| Formula | Symmetry | System | Theory | Surface energy [J/m²] |
|---|---|---|---|---|
| SnGeN2 | Ima2 | (010) surface, 3.9 Å film | MACE-MPA-0 (machine-learned potential) | 0.78 |
| D023 zirconium trialuminide (100) surface | - | 6.0 Å film | PET-OMAD-S (machine-learned potential) | 1.73 |